{"formula": "Fe4Li2O7", "sg": "C2, monoclinic", "xc": "r2SCAN+U", "density [g/cm³]": 3.64, "energy above competing phases [meV/atom]": 88}
{"formula": "CuBa2O2Cl", "sg": "R-3m, rhombohedral", "xc": "PBE", "density [g/cm³]": 4.40, "energy above competing phases [meV/atom]": -69, "cohesive energy [eV/atom]": 4.65}